TeOF<sub>2</sub> (Pca2<sub>1</sub>, #29) / rVV10 (remark: without LO-TO splitting) / highest-frequency Γ mode without LO–TO splitting 690 cm-1
ZrTi5O2 (Imm2) / DFT (r2SCAN) (remark: doubtful: the cells may differ in a second way, such as a distortion that only some of them made, so their differences needn't come from the stated change) / density ρ 5.272 g/cm^3 / avg. NN distance r<sub>NN</sub> 2.092 Å / lattice parameter a 5.968 Å / unit-cell parameter b 8.003 Å / lattice constant c 4.781 Å / average distance from Zr to its 2 nearest neighbors 2.339 Å
Al<sub>2</sub>Ru<sub>3</sub>Nb (Cmmm, #65) / DFT (PBEsol) / bulk elastic modulus 236 GPa
Mg2Be4S3Se3 (P3m1) / DFT-LDA / theoretical energy band gap 3.2 eV
Rb2K2HgP2 (R-3m) / DFT (PBEsol) / hole conductivity effective mass (directional harmonic mean) 1.666 mₑ / G<sub>VRH</sub> 7.85 GPa / VRH-averaged elastic modulus E 20.43 GPa / elastic constant C<sub>11</sub> 29.03 GPa / elastic constant C<sub>12</sub> 9.92 GPa
ZnAgAu<sub>2</sub>Ti<sub>2</sub>Mg<sub>2</sub> (P-4m2, #115) / r2SCAN+SOC / electronic DOS in a window of about ±0.2 eV centered on the Fermi energy 0.370 states/eV per atom
CaSnS3 (Pnma) / PET-OMAD-S (machine-learned potential) / volume 22 Å³ per atom
BaIn2 (Imma), +0.75% biaxial strain in the (001) plane / WC / electronic DOS in a window of about ±0.2 eV centered on the Fermi energy 0.216 states/eV per atom / strain energy per atom 0.702 meV/atom / average in-plane stress (σ<sub>xx</sub> + σ<sub>yy</sub>)/2 (tensile > 0) 0.452 GPa
SnSi<sub>5</sub> (Imm2, #44) / PET-OMAD-S (machine-learned potential) / G<sub>VRH</sub> 39.67 GPa / VRH-averaged elastic modulus E 101.3 GPa / polycrystalline Poisson's ratio ν (Hill average) 0.278 / empirically estimated Vickers hardness 5.990 GPa / v<sub>L</sub> (polycrystal) 6.290 km s⁻¹ / speed of sound (shear waves, polycrystal) 3.490 km s⁻¹
Ag<sub>3</sub>K<sub>3</sub>Sb<sub>2</sub> (R-3m, #166) / DFT (r2SCAN) / softest optical mode frequency at q = 0 (negative if unstable) 52.59 cm-1 / average high-frequency dielectric constant 7.768 / direction-averaged n(0) 2.787
Ba2LaNbO6 (C2/m) / AM05 / formation energy -3.2 eV/atom
SnHgYb (P6<sub>3</sub>mc, #186), -2% biaxial strain in the (0001) plane / DFT (r2SCAN) / (0001) out-of-plane strain 1.891 %